First-principles data

Within PBEsol, with HSE06's band energies, tetragonal Na$_2$PdH$_4$ [I4/mmm] (carriers: electrons) is found to have an n-type density-of-states effective mass from HSE06 bands of 0.59 m_e.

rhombohedral NaHoTe$_2$ [R$\bar{3}$m] (carriers: electrons) was studied in PBEsol, with HSE06's band energies, where its n-type density-of-states effective mass from HSE06 bands equals 1.19 m_e.